{"formula": "FrN4", "sg": "P6/mmm, #191", "xc": "r²SCAN+rVV10", "total spin moment M_spin with spin–orbit coupling (SOC) [μB per formula unit]": 1.00}
{"formula": "Sc8SbTe3", "sg": "Pm, #6", "xc": "r²SCAN", "total spin moment M_spin with spin–orbit coupling (SOC) [μB per formula unit]": 1.02}
{"formula": "Zn9Ir4Ti11", "sg": "Cmmm, #65", "xc": "r²SCAN", "total spin moment M_spin with spin–orbit coupling (SOC) [μB per formula unit]": 2.88}
{"formula": "Pu3MgRb2O12", "sg": "P-1, #2", "xc": "r²SCAN+U", "total spin moment M_spin with spin–orbit coupling (SOC) [μB per formula unit]": 1.87}